Simulation summary

At the HSE level, Cr on the Cu site ($\mathrm{Cr_{Cu}}$) in 2H delafossite copper indium oxide shows a charge-state transition level (+1/0) referenced to the VBM of 1.07 eV and a charge-state transition level (+1/0) under the CBM of 0.61 eV.
According to r2SCAN+rVV10 with HSE06 band edges, Tb on In's site in InGaS3 (space group Cmc21) (remark: 4f levels left out) has a charge-state transition level (+1/0) referenced to the VBM of 0.15 eV and a charge-state transition level (+1/0) under the CBM of 2.62 eV.